First-principles data

Calculations on zinc oxide (P6₃mc) (wurtzite structure, in tension along [2-1-13], other stresses relaxed) with r2SCAN yield a shortest Zn–O bond length at peak stress among bonds present in the unstrained crystal of 1.97 angstrom and a length of the longest original Zn–O bond at the stress maximum of 2.08 angstrom.
Calculations on Rh₂Si (Pnma) (Co2Si-type structure, axes b < a < c, in tension along [010], other stresses relaxed) with r2SCAN (remark: past the first instability in r2SCAN) yield a strain energy at 20% tensile strain of 220.6 meV/atom.
Calculations on an N atom (bonded to H, C and Si, and to Si of the surface; donating an H bond to N; N-C 1.56 Å, N-Si 1.93 Å, N-surface Si 1.86 Å) of intact adsorbed SiH2(NHtBu)2 on beta-Si₃N₄ (0001) (clean surface) (coverage 0.67 per nm²) with HSE06 ΔSCF on r2SCAN+rVV10 geometries (remark: not checked against measurements; the surface is metastable, as it has a lower form; partly dissociated, with a bond stretched by over 18%; at best metastable, as a reacted form is lower) yield a core-level N 1s binding-energy shift (relative to N bonded to H, C and Si in gaseous SiH2(NHtBu)2) of 1.25 eV.
With PBEsol on HSE06 geometries, we obtain for the P_Si-B_Si complex in sinoite (disilicon dinitride oxide) (charge -1, spin 1/2, about C1 symmetry, nucleus: N with 1 B at 1.59 Å, 1 P at 1.68 Å and 1 Si at 1.74 Å, 1.68 Å from the atom with the most spin) (remark: this charge is never the stable one) an a_iso(¹⁴N) of 80.4 MHz, a ¹⁴N dipolar HFCC A_dip (A∥ = A_iso + 2A_dip) of 5.63 MHz, a ¹⁴N quadrupole coupling constant e²qQ/h of -2.08 MHz and an atomic spin population (Voronoi partitioning) of 0.120 electrons.
Calculations on Ruᵢ in magnesium aluminate spinel with DD-RSH-CAM (remark: a lower state may be missing; this method missed its lab check) yield a lower limit of the stable charge states of -2 e.
With RPBE//rev-vdW-DF2, we obtain for the reaction Ir(CH2CHCH2)3* → Ir(CH2CHCH2)2(CH2CHCH)* + H* on Ir(100) a forward activation barrier from the adsorbed reactant of 0.55 eV and a saddle-point energy with respect to the gaseous reactant of 0.34 eV.
With LAK on r2SCAN geometries, we obtain for an O atom (bonded to 4 Zn at 1.91 to 2.22 Å) in amorphous In-Zn-O with In:Zn = 1:5 (defect-free, quenched sample 3) (remark: such values missed their lab check; a learned potential made the glass) a ¹⁷O quadrupolar coupling constant C_Q of 2.08 MHz.
With ωB97M-V//r2SCAN+rVV10, we obtain for AsH₃ on clean GaAs(110) (coverage 0.74 per nm², intact) (remark: the same calculation in r2SCAN+rVV10 missed its lab check) a ΔE_ads (negative means binding) of -0.67 eV.